Computed values

TaNbPd (space group P4/nmm, no. 129), -3% biaxial strain parallel to (001) by GGA-PBEsol -> calculated band gap 0.00 eV
ordered In0.4Ga0.6As (space group Imm2, no. 44), +1% biaxial strain parallel to (001) by MACE-MPA-0 (machine-learned potential) -> energy relative to the unstrained cell 0.948 meV/atom, mean in-plane stress, positive in tension 0.575 GPa
bromoform (CHBr3) (space group P6_3, no. 173), under 3 GPa by DD-RSH-CAM -> calculated band gap 6.07 eV
C4H6O2 (space group P2_1/c, no. 14) by HSE06+D3 -> volume 9.1 Å³/atom
B2PAs (space group I-42d, no. 122), +1.6% uniaxial deformation along [001], cell otherwise fixed by HSE06 hybrid DFT -> electron effective mass 0.29 m_e
Y2ZnN (space group Cmcm, no. 63) by BEEF-vdW -> density of states within about 0.2 eV of the Fermi level 0.485 states/eV per atom
ordered Ta0.1Nb0.9 (space group P4/mmm, no. 123), -1% biaxial strain parallel to (001) by GGA-PBEsol (remark: doubtful) -> energy relative to the unstrained cell 2.405 meV/atom
V2Sn (space group Cmcm, no. 63), using the V2Al cell parameters by r2SCAN meta-GGA (remark: doubtful: two programs disagree under PBEsol) -> extinction coefficient at 589 nm 3.045